We ran LDA on low-cristobalite AlPO4 [C2221] and found that its energy relative to the P6422 structure is -11.78 meV/atom.